Calculated properties

## Ta4NbW (P4/mmm)
r2SCAN meta-GGA results
remark: metallic, and in good metals electrons carry most of the heat
κe (Wiedemann–Franz, 300 K): 46 W/(m K)
B/G: 3.38
longitudinal sound velocity: 4.34 km s⁻¹
sound velocity vT (shear mode): 2.00 km s⁻¹
average speed of sound: 2.25 km s⁻¹
Debye characteristic temperature: 258 K
minimum lattice contribution to the thermal conductivity: 0.69 W/(m K)

## HfZrB4 (P6/mmm)
r2SCAN meta-GGA results
remark: metallic, and in good metals electrons carry most of the heat
κe (Wiedemann–Franz, 300 K): 140 W/(m K)
B/G: 1.01
longitudinal sound velocity: 8.21 km s⁻¹
sound velocity vT (shear mode): 5.36 km s⁻¹
average speed of sound: 5.88 km s⁻¹
Debye characteristic temperature: 810 K
minimum lattice contribution to the thermal conductivity: 2.3 W/(m K)

## La2Pd2Ag (P4/mbm)
r2SCAN meta-GGA results
remark: metallic, and in good metals electrons carry most of the heat
κe (Wiedemann–Franz, 300 K): 13 W/(m K)
B/G: 3.51
longitudinal sound velocity: 3.50 km s⁻¹
sound velocity vT (shear mode): 1.59 km s⁻¹
average speed of sound: 1.79 km s⁻¹
Debye characteristic temperature: 184 K
minimum lattice contribution to the thermal conductivity: 0.44 W/(m K)

## Ag5Al3 (C2/m)
r2SCAN meta-GGA results
remark: metallic, and in good metals electrons carry most of the heat
κe (Wiedemann–Franz, 300 K): 98 W/(m K)
B/G: 3.22
longitudinal sound velocity: 4.38 km s⁻¹
sound velocity vT (shear mode): 2.05 km s⁻¹
average speed of sound: 2.31 km s⁻¹
Debye characteristic temperature: 270 K
minimum lattice contribution to the thermal conductivity: 0.73 W/(m K)

## CoGe2 (Cmce)
r2SCAN meta-GGA results
remark: metallic, and in good metals electrons carry most of the heat
κe (Wiedemann–Franz, 300 K): 40 W/(m K)
B/G: 1.86
longitudinal sound velocity: 5.59 km s⁻¹
sound velocity vT (shear mode): 3.13 km s⁻¹
average speed of sound: 3.48 km s⁻¹
Debye characteristic temperature: 429 K
minimum lattice contribution to the thermal conductivity: 1.1 W/(m K)

## TiV3In2C2 (P3m1)
r2SCAN meta-GGA results
remark: metallic, and in good metals electrons carry most of the heat
κe (Wiedemann–Franz, 300 K): 16 W/(m K)
B/G: 1.33
longitudinal sound velocity: 6.39 km s⁻¹
sound velocity vT (shear mode): 3.91 km s⁻¹
average speed of sound: 4.32 km s⁻¹
Debye characteristic temperature: 538 K
minimum lattice contribution to the thermal conductivity: 1.4 W/(m K)

## Ni2GeSi (Pmn21)
r2SCAN meta-GGA results
remark: metallic, and in good metals electrons carry most of the heat
κe (Wiedemann–Franz, 300 K): 68 W/(m K)
B/G: 2.14
longitudinal sound velocity: 6.09 km s⁻¹
sound velocity vT (shear mode): 3.27 km s⁻¹
average speed of sound: 3.65 km s⁻¹
Debye characteristic temperature: 468 K
minimum lattice contribution to the thermal conductivity: 1.3 W/(m K)

## Sr2PdGa3 (P-6m2)
r2SCAN meta-GGA results
remark: metallic, and in good metals electrons carry most of the heat
κe (Wiedemann–Franz, 300 K): 24 W/(m K)
B/G: 2.08
longitudinal sound velocity: 3.93 km s⁻¹
sound velocity vT (shear mode): 2.13 km s⁻¹
average speed of sound: 2.37 km s⁻¹
Debye characteristic temperature: 241 K
minimum lattice contribution to the thermal conductivity: 0.53 W/(m K)